Hg2CuAgF8 (space group P-1); r²SCAN; nearest neighbours (Cu–F): 1.88 Å; nearest neighbours (Ag–F): 2.07 Å; nearest neighbours (Hg–F): 2.23 Å
MoAgTlCl6 (space group P21); r²SCAN+U+rVV10; nearest neighbours (Mo–Cl): 2.41 Å; nearest neighbours (Ag–Cl): 2.50 Å; nearest neighbours (Tl–Cl): 3.02 Å
AlZn2Ir2NiZr3 (space group Amm2); r²SCAN; nearest neighbours (Ni–Al): 2.41 Å; nearest neighbours (Ni–Zn): 2.48 Å; nearest neighbours (Ir–Al): 2.69 Å; nearest neighbours (Zr–Ir): 2.75 Å
BiCuCa (space group P63/mmc); r²SCAN+rVV10; nearest neighbours (Cu–Bi): 2.62 Å; nearest neighbours (Ca–Cu): 3.33 Å
UFr2Te3O12 (space group R-3m); r²SCAN; nearest neighbours (Te–O): 1.94 Å; nearest neighbours (U–O): 2.15 Å; nearest neighbours (Fr–O): 3.27 Å
Np2TcIr3P4 (space group P-4m2); r²SCAN; nearest neighbours (Ir–P): 2.35 Å; nearest neighbours (Tc–P): 2.42 Å; nearest neighbours (Np–P): 3.07 Å
Mn2Co4Zn2C (space group I4/mmm); r²SCAN; nearest neighbours (Co–C): 1.91 Å; nearest neighbours (Mn–C): 1.93 Å; nearest neighbours (Co–Zn): 2.58 Å
Rb2BaSnO4 (space group I-4); r²SCAN; nearest neighbours (Sn–O): 1.97 Å; nearest neighbours (Ba–O): 2.52 Å; nearest neighbours (Rb–O): 2.77 Å